* Ga₂O₃ (amorphous), reaction Ga-O + HBr → Ga-Br + H-O of one molecule with one Ga-O bond, at one 1.79 Å bond picked for a low transition state and for a low product, with the attacked Ga bonded to 4 O, and the leaving O to 2 Ga at an angle of 103° to the bond, in the product: r2SCAN+rVV10 (remark: a learned potential made the glass; other bonds change too; the molecule falls apart with no barrier; the attacked bond doesn't fully break) distance from the attacked Ga to the leaving O 2.05 Å, distance from the attacked Ga to the molecule's Br 2.45 Å, distance from the molecule's Br to the transferred H 3.89 Å, distance from the leaving O to the transferred H 0.98 Å